{"compound": "CFSr", "space_group": "#12", "system": "-4.5% biaxial strain in the (001) plane, other dimensions held", "method": "r²SCAN", "energy relative to the unstrained cell [meV/atom]": 36.32, "mean in-plane stress, positive in tension [GPa]": -7.727}
{"compound": "Ba₂Bi₂O₇", "space_group": "#12", "system": "-1.2% biaxial strain in the (010) plane", "method": "PBEsol", "energy relative to the unstrained cell [meV/atom]": 1.277, "mean in-plane stress, positive in tension [GPa]": -0.708}
{"compound": "BaKP", "space_group": "#216", "system": "+2.4% biaxial strain in the (110) plane, other dimensions held", "method": "PBEsol", "energy relative to the unstrained cell [meV/atom]": 6.657, "mean in-plane stress, positive in tension [GPa]": 1.319}
{"compound": "Co₃Ni₃Ru", "space_group": "#160", "system": "+1.5% biaxial strain in the (0001) plane", "method": "PET-OMat-S (machine-learned potential)", "energy relative to the unstrained cell [meV/atom]": 6.765, "mean in-plane stress, positive in tension [GPa]": 6.184}
{"compound": "purple gold (Al₂Au)", "system": "+3% shear strain between [001] and [110]", "method": "MACE-MPA-0 (machine-learned potential)", "energy relative to the unstrained cell [meV/atom]": 3.022, "shear stress [GPa]": 1.731}
{"compound": "PdSe2", "space_group": "Pa-3", "system": "+1.8% shear strain between [110] and [001]", "method": "r²SCAN", "energy relative to the unstrained cell [meV/atom]": 0.607, "shear stress [GPa]": 0.527}
{"compound": "Au₃NaTe₄Zr", "space_group": "#111", "system": "-1.2% biaxial strain in the (100) plane", "method": "PBEsol", "energy relative to the unstrained cell [meV/atom]": 1.796, "mean in-plane stress, positive in tension [GPa]": -0.807}
{"compound": "CrSn₂", "space_group": "#180", "system": "+0.75% biaxial strain in the (0001) plane", "method": "r²SCAN", "remark": "doubtful", "energy relative to the unstrained cell [meV/atom]": 0.904, "mean in-plane stress, positive in tension [GPa]": 0.864}
{"compound": "C₈H₆S₂", "space_group": "#14", "system": "+3.6% shear strain between [001] and [010]", "method": "rVV10", "energy relative to the unstrained cell [meV/atom]": 0.323, "shear stress [GPa]": 0.245}
{"compound": "La4Co2ZnCd2", "space_group": "Pm", "system": "-1.5% biaxial strain in the (001) plane", "method": "MACE-MPA-0 (machine-learned potential)", "energy relative to the unstrained cell [meV/atom]": 2.812, "mean in-plane stress, positive in tension [GPa]": -1.187}
{"compound": "CGe₄SiSn₄", "space_group": "#1", "system": "-1% biaxial strain in the (001) plane", "method": "optPBE-vdW", "energy relative to the unstrained cell [meV/atom]": 1.945, "mean in-plane stress, positive in tension [GPa]": -1.190}
{"compound": "chalcopyrite ZnSnAs2", "space_group": "I-42d", "system": "+1.5% biaxial strain in the (001) plane, other dimensions held", "method": "PBEsol", "energy relative to the unstrained cell [meV/atom]": 4.294, "mean in-plane stress, positive in tension [GPa]": 1.907}